Calculated properties

orthorhombic Pca2_1 Hf0.5Zr0.5O2 with Gd and Ge on 6.25% and 3.12% of the cation sites and compensating V_O on 1.56% of the O sites, 0 GPa, Zr15Hf14Gd2GeO63 quasirandom supercell, single configuration by r2SCAN+rVV10 => average Born effective charge of Gd 4.06 e, average Born effective charge of Hf 5.23 e, average Born effective charge of Zr 5.30 e, average Born effective charge of Ge 3.99 e, average Born effective charge of O -2.62 e